Mo-doped Σ5 (210)[001] symmetric tilt grain boundary in fcc Ir, substitutional at Ir site, 3.03 solute atoms/nm²; r²SCAN; shortest Mo-Ir distance: 2.58 Å; Bader charge of the Mo solute: 1.22 e; expansion normal to the boundary, relative to the clean one: 0.01 Å